Relaxed structures from a DFT study of interstitial H near the interface of amorphous Al2O3 on ZnO(11-20)

They can include metastable forms and reference structures, such as a clean host or a free molecule. Learned potentials proposed many of the starting structures, and made any amorphous part.

A periodic cell (Al100HO278Zn128, charge +1), relaxed in HSE06:
507
Lattice="11.2082 10.4233 0 -11.2082 10.4233 0 0 0 24.4161" pbc="T T T"
Zn -3.71 13.191 0.232
Zn 7.441 13.233 0.211
Zn 3.84 5.201 0.549
O -7.287 7.217 0.498
O 3.948 7.205 0.478
O 7.563 10.092 0.522
O -1.341 1.731 0.566
O -3.643 4.745 0.618
O -3.652 10.1 0.563
Zn 9.575 10.228 0.554
Zn -1.652 10.274 0.586
O -1.494 12.224 0.564
Zn 3.816 15.637 0.597
O 1.861 4.647 0.691
Zn 1.99 7.933 0.732
Zn 7.625 7.949 0.739
O -3.651 15.082 0.703
O 1.861 15.082 0.717
Zn 1.96 18.377 0.732
Zn 1.871 2.664 0.751
O -1.73 7.345 0.83
Zn -3.579 7.988 0.785
O 2.005 9.836 0.795
O -9.216 9.857 0.786
O 3.78 12.541 0.831
O -7.42 12.565 0.806
Zn 1.864 13.092 0.77
O -1.737 17.74 0.779
Zn 3.746 10.529 0.914
Zn -7.476 10.555 0.926
Zn -1.88 15.702 0.882
Zn -1.864 5.315 0.97
O 6.742 12.562 2.144
O 4.724 4.69 2.241
Zn -4.56 5.258 2.22
Zn -6.386 7.847 2.241
Zn 4.831 7.844 2.231
Zn 6.744 10.587 2.246
O -4.489 12.539 2.188
Zn -4.569 15.67 2.249
Zn -0.828 2.541 2.261
O -4.522 7.255 2.331
O 6.691 7.252 2.309
O -6.34 9.838 2.319
O -0.821 9.816 2.34
O 4.885 9.839 2.32
O 10.379 9.788 2.329
Zn -10.182 10.429 2.336
Zn 1.045 10.428 2.341
Zn -4.481 10.583 2.289
Zn -0.85 12.983 2.255
O -0.802 14.983 2.345
O 4.744 15.108 2.259
O 1.079 2 2.362
O -0.793 4.545 2.38
Zn 1.053 5.255 2.417
O 1.126 7.21 2.409
Zn -0.724 7.862 2.433
O 1.052 12.421 2.366
Zn -6.33 13.143 2.37
Zn 4.882 13.137 2.377
Zn 1.039 15.683 2.435
O 1.116 17.637 2.406
Zn -0.747 18.255 2.395
Zn -3.591 13.066 3.849
Zn 7.624 13.064 3.839
O -1.723 1.978 3.922
O -3.622 4.619 3.891
Zn 3.876 5.249 3.923
O -7.294 7.222 3.895
O 3.922 7.231 3.893
Zn 7.618 7.831 3.938
O -3.592 9.813 3.888
O 7.606 9.824 3.867
O -7.294 12.412 3.927
O -1.727 12.408 3.921
O 3.924 12.41 3.936
O -3.622 15.042 3.91
Zn 3.885 15.665 3.943
Zn 2.035 2.591 3.975
O 2.022 4.578 3.978
Zn -1.741 5.185 4.008
O -1.713 7.17 3.996
Zn -3.584 7.824 3.958
Zn 2.049 7.846 4.01
O -9.183 9.823 3.973
O 2.038 9.821 3.978
Zn -7.305 10.423 3.952
Zn -1.723 10.428 3.967
Zn 3.917 10.418 3.955
Zn 9.483 10.416 3.951
Zn 2.038 13.01 3.967
O 2.03 14.995 3.98
Zn -1.743 15.609 3.978
O -1.723 17.595 3.981
Zn 2.043 18.272 4.003
O 4.818 4.578 5.534
Zn -4.508 5.185 5.545
Zn -6.366 7.789 5.549
O -6.364 9.768 5.549
Zn -4.493 10.399 5.54
Zn 6.716 10.404 5.526
O -4.492 12.384 5.505
O 6.727 12.391 5.502
Zn -6.359 13.015 5.548
Zn -0.767 12.987 5.539
Zn -4.513 15.62 5.543
O 1.097 1.954 5.595
Zn -0.779 2.558 5.553
O -0.78 4.542 5.603
Zn 1.089 5.173 5.609
O -4.497 7.167 5.587
O 1.113 7.158 5.62
O 6.708 7.18 5.577
Zn -0.766 7.777 5.61
Zn 4.839 7.796 5.554
O -0.772 9.76 5.579
O 4.845 9.776 5.569
O 10.423 9.762 5.575
Zn -10.123 10.394 5.594
Zn 1.099 10.389 5.602
O 1.109 12.373 5.589
Zn 4.853 13.007 5.567
O -0.766 14.969 5.573
O 4.823 14.992 5.555
Zn 1.104 15.596 5.616
O 1.107 17.58 5.61
Zn -0.77 18.199 5.591
O -3.554 9.726 7.15
O 7.644 9.734 7.144
Zn -3.544 12.957 7.13
Zn 7.657 12.957 7.144
O -3.556 14.942 7.136
O -1.681 1.906 7.197
Zn 2.038 2.542 7.224
O -3.573 4.517 7.16
O 2.031 4.527 7.223
Zn -1.697 5.127 7.246
Zn 3.897 5.158 7.17
O -7.288 7.13 7.18
O -1.685 7.111 7.231
O 3.924 7.142 7.197
Zn -3.557 7.747 7.215
Zn 2.044 7.749 7.248
Zn 7.648 7.754 7.204
O -9.18 9.738 7.205
O 2.043 9.731 7.214
Zn -1.683 10.337 7.234
Zn 9.518 10.344 7.229
Zn -7.308 10.366 7.16
Zn 3.914 10.357 7.198
O -1.676 12.322 7.172
O 3.933 12.343 7.187
O -7.298 12.351 7.152
Zn 2.058 12.962 7.206
O 2.048 14.943 7.23
Zn -1.681 15.552 7.214
Zn 3.916 15.573 7.206
O -1.692 17.538 7.22
Zn 2.046 18.177 7.231
Zn -6.327 12.949 8.748
Zn -0.741 2.485 8.822
O 4.851 4.513 8.784
Zn -4.488 5.113 8.79
Zn -6.342 7.727 8.802
Zn -0.739 7.692 8.848
Zn 4.864 7.725 8.825
O -6.358 9.703 8.753
O 4.856 9.704 8.815
Zn -10.109 10.337 8.836
Zn -4.481 10.311 8.786
Zn 6.734 10.318 8.782
O -4.466 12.299 8.763
O 1.158 12.299 8.847
O 6.753 12.303 8.794
Zn -0.722 12.896 8.783
Zn 4.886 12.936 8.799
O -0.726 14.881 8.819
O 4.843 14.918 8.84
Zn -4.481 15.542 8.752
Zn -0.739 18.126 8.825
O 1.139 1.9 8.875
O -0.765 4.469 8.871
Zn 1.107 5.091 8.867
O -4.471 7.093 8.865
O 1.143 7.081 8.896
O 6.738 7.1 8.862
O -0.744 9.672 8.856
Zn 1.12 10.311 8.851
Zn 1.142 15.519 8.883
O 1.133 17.506 8.868
O -0.763 20.106 8.858
Zn -7.321 10.327 10.344
O -3.514 14.85 10.307
O -3.554 4.439 10.381
Zn 3.91 5.078 10.4
O -7.25 7.051 10.424
O -3.532 9.644 10.368
O 2.062 9.649 10.446
O 7.694 9.643 10.357
O -9.182 9.684 10.431
Zn 3.925 10.296 10.44
O -1.635 12.182 10.392
O -7.234 12.316 10.361
O 4 12.29 10.437
Zn -3.489 12.864 10.355
Zn 2.125 12.901 10.441
Zn 7.708 12.883 10.398
O -1.642 1.796 10.455
Zn 2.096 2.473 10.516
O 2.041 4.477 10.487
Zn -1.67 5.019 10.538
O -1.662 7.013 10.463
O 3.982 7.067 10.489
Zn -3.531 7.679 10.489
Zn 2.096 7.677 10.501
Zn 7.699 7.678 10.473
Zn -1.649 10.181 10.548
O 2.053 14.883 10.523
Zn -1.637 15.423 10.47
Zn 3.923 15.499 10.481
O -1.652 17.424 10.46
Zn 2.103 18.138 10.452
Zn 9.577 10.221 10.562
O -6.286 9.621 11.869
O 4.954 9.643 12.038
Zn 6.839 10.187 12.048
Zn -0.636 12.7 11.966
Zn -6.307 12.839 12.026
O -6.251 14.886 12.032
Zn -4.353 15.441 11.977
Zn -0.689 18.047 12.022
Zn -0.645 2.316 12.052
Zn -4.413 5.038 12.054
Zn -0.763 7.547 12.117
Zn -6.362 7.637 12.082
Zn 4.917 7.633 12.131
Zn -4.415 10.19 12.081
O 1.263 12.147 12.102
O -4.39 12.236 12.06
O 6.796 12.215 12.11
Zn 4.891 12.869 12.105
O -0.667 14.679 12.066
O 1.236 1.769 12.198
O -0.702 4.305 12.174
Zn 1.168 4.98 12.233
O -0.701 9.527 12.219
Zn 1.18 10.14 12.176
Zn -10.022 10.203 12.202
O 4.894 14.88 12.174
O 1.219 17.482 12.175
O -0.708 19.993 12.231
O -4.483 7.013 12.263
O 1.211 7.043 12.271
O 6.822 6.983 12.274
Zn 1.176 15.44 12.267
O -3.14 14.546 13.147
O -3.217 4.119 13.234
O -3.146 9.212 13.165
O 8.051 9.193 13.167
O -8.559 9.311 13.237
O -7.523 11.894 13.212
O 2.539 4.067 13.316
O -1.986 6.493 13.327
O 2.657 9.301 13.263
Al -7.052 10.219 13.412
O -1.892 11.938 13.414
O 3.704 11.934 13.377
O 3.701 17.132 13.434
Al 4.053 4.921 13.506
O 3.745 6.683 13.524
O 9.29 11.974 13.482
Al -3.439 12.865 13.461
Al 7.734 12.859 13.504
O 2.504 14.496 13.471
O -1.761 16.93 13.453
Al -3.398 7.539 13.627
Al 7.919 7.506 13.646
Al 2.244 7.653 13.629
Al 4.127 10.239 13.571
Al 2.15 12.734 13.594
Al 2.207 18.087 13.579
Al 2.215 2.344 13.75
Al -1.588 4.78 13.74
Al -1.466 15.113 13.661
Al 4.014 15.398 13.704
Al -1.683 9.908 13.93
Al 9.46 9.937 13.999
O 0.241 15.758 14.35
O -5.655 10.034 14.383
O 0.107 5.479 14.484
O 0.723 13.126 14.525
O -0.193 0.196 14.647
O 0.661 2.778 14.57
O -0.157 10.601 14.597
O 5.443 9.985 14.677
O -4.463 12.493 14.841
O -6.317 14.563 14.832
O -1.399 8.35 14.95
Al -0.779 12.297 14.869
O 6.721 12.565 14.909
Al -0.42 17.316 14.913
O 1.046 18.33 14.897
Al -0.817 1.883 14.954
O 4.964 14.702 15.004
O -1.47 18.808 15.014
O 1.229 7.999 15.08
O -1.632 14.008 15.084
O -1.638 3.651 15.202
Al -0.25 7.032 15.198
O 7.4 7.21 15.297
O -3.853 7.394 15.345
Al -4.474 10.758 15.381
Al 1.375 14.674 15.367
Al 0.866 4.26 15.532
O -2.718 10.46 15.502
O 8.394 10.472 15.5
Al 6.675 10.875 15.542
H 5.458 8.73 15.62
O -8.346 12.746 15.603
Al 0.86 9.716 15.725
Al 0.649 19.928 15.733
O 2.296 10.637 15.757
O 2.753 15.929 15.776
O 2.455 5.03 15.953
O -9.009 10.121 16.014
Al -4.986 13.728 16.025
Al 3.7 3.779 16.073
O 2.707 13.339 16.051
Al 6.291 13.856 16.075
O -4.276 15.313 16.238
O -4.23 5.034 16.349
Al -2.424 7.773 16.346
O -6.335 7.867 16.32
O 5.329 8.133 16.416
Al 3.843 14.637 16.448
Al -2.432 18.058 16.405
Al 6.156 6.481 16.503
Al -5.077 6.604 16.497
O -1.017 12.183 16.637
O -1.033 16.939 16.564
O -1.157 1.673 16.682
O -1.136 6.566 16.654
Al -8.436 11.488 16.829
Al -1.182 13.933 16.806
Al 2.848 11.777 16.917
O 0.42 14.718 16.918
Al -1.612 3.348 17
Al 3.384 17.275 16.995
Al 9.253 10.506 17.132
O -4.962 10.605 17.055
Al -1.816 10.612 17.083
O 0.206 4.036 17.167
O -0.201 9.68 17.224
O 6.286 10.962 17.205
O 4.679 5.66 17.317
O -3.837 13.193 17.341
O -6.42 13.553 17.285
O -0.327 20.049 17.268
Al 2.918 6.023 17.416
O 7.719 13.412 17.382
O 5 13.585 17.387
O 4.635 16.046 17.493
O 8.473 8.857 17.626
Al -6.27 9.233 17.639
O -2.549 8.89 17.695
O 1.669 17.333 17.716
O 1.303 6.716 17.784
Al 4.702 9.008 17.824
O 3.768 10.475 17.929
O -7.32 10.628 17.948
Al -3.669 15.054 17.88
Al 0.137 16.36 17.932
O -3.893 17.052 17.92
Al -3.674 4.925 18.034
O -4.002 6.785 17.993
Al -0.261 5.854 18.139
O -1.937 14.869 18.125
O 3.527 7.72 18.18
Al -4.202 11.743 18.235
O -1.914 4.701 18.325
Al 7.087 12 18.318
O -7.395 8.023 18.416
O -9.228 12.074 18.359
O 2.009 12.033 18.49
O 2.761 4.537 18.596
O -2.562 11.198 18.632
Al 4.638 4.38 18.72
O 8.607 11.177 18.716
O 2.83 14.644 18.775
Al 1.146 3.192 18.894
Al 7.446 8.146 18.86
Al -3.675 8.261 18.919
Al -0.314 9.041 18.891
Al 4.642 14.791 18.889
Al -0.146 19.481 18.917
Al 2.066 7.682 19.074
O -5.126 9.249 19.141
Al 1.306 13.6 19.054
O -0.617 17.767 19.086
Al 2.315 18.159 19.147
O -0.784 7.336 19.216
O 5.933 9.079 19.156
O -4.819 14.727 19.183
O -9.628 9.323 19.35
O 1.459 9.281 19.32
Al 2.664 10.609 19.307
Al -8.468 10.689 19.283
O 6.439 14.767 19.292
O -0.433 2.459 19.401
O -0.345 12.878 19.387
O 0.39 15.249 19.388
O 0.365 4.814 19.565
Al -1.227 14.428 19.747
Al -1.259 3.999 19.925
O -4.951 12.008 19.905
O 6.242 12.066 19.967
Al 9.637 11.715 20.124
Al -1.545 11.757 20.089
O -0.929 9.998 20.237
O 10.347 9.982 20.236
O -2.565 13.257 20.31
O -2.596 2.821 20.372
Al 5.669 10.378 20.409
Al 2.334 4.885 20.537
O 2.188 6.728 20.459
O -3.191 7.806 20.531
O 8.067 7.779 20.456
Al -5.536 10.384 20.459
Al -4.229 13.654 20.476
O 2.235 17.111 20.468
O 1.888 3.078 20.633
O 4.218 4.67 20.552
Al 6.973 13.691 20.614
Al 2.44 15.28 20.614
Al -1.479 17.426 20.627
O -7.334 10.424 20.679
O 3.858 10.373 20.658
O 4.285 15.093 20.691
Al -1.576 7.016 20.819
O 1.821 13.539 20.813
O -1.786 15.698 20.868
O -1.809 5.267 21.029
O -0.186 18.021 21.725
O -0.196 7.669 21.779
O -4.626 9.737 21.832
O 6.594 9.725 21.773
O -4.364 14.861 21.779
O -4.344 4.464 21.922
Al 5.216 5.108 21.947
O -1.102 1.234 21.979
Al -0.344 10.012 21.966
O -9.839 10.723 21.967
O 1.37 10.668 21.956
O -1.057 11.682 21.975
Al -0.324 20.45 21.965
Al 1.682 2.12 22.062
O -5.815 6.894 22.145
O 5.398 6.873 22.076
Al 1.589 7.121 22.117
Al 7.052 7.817 22.057
Al -4.178 7.855 22.121
Al 1.635 12.481 22.15
Al 5.242 15.555 22.086
Al 1.603 17.539 22.111
O 1.838 5.29 22.275
Al 3.106 10.166 22.35
O 1.901 15.73 22.329
Al -8.111 10.2 22.352
O 2.897 8.329 22.526
O -8.321 8.357 22.518
Al -2.603 15.41 22.466
Al -2.607 4.997 22.648
O 3.255 12.046 22.727
O -7.935 12.094 22.697
O -2.749 17.26 22.721
O -2.709 6.907 22.75
O -2.456 13.78 23.099
O -2.443 3.316 23.167
O 0.678 2.937 23.345
Al -1.066 2.327 23.365
Al -6.681 7.991 23.393
Al 4.554 7.96 23.359
Al -1.096 12.781 23.357
O 0.671 13.308 23.442
O -6.629 14.652 23.391
O -0.99 19.666 23.409
O -0.99 9.288 23.459
O 4.504 9.853 23.548
Al 6.346 10.21 23.548
O 4.583 14.634 23.477
O -0.902 15.774 23.537
Al -0.961 17.798 23.497
O -0.924 5.362 23.61
Al -0.939 7.424 23.567
O -6.725 9.879 23.565
Al -4.877 10.227 23.597
O 6.092 12.049 23.596
O -5.103 12.055 23.622
Al -6.664 12.888 23.629
Al 0.839 5.039 23.678
O 6.372 8.287 23.731
Al 4.522 12.862 23.65
Al 0.858 15.497 23.699
O -4.858 8.308 23.793
O 0.893 6.98 23.879
O 0.884 17.419 23.87
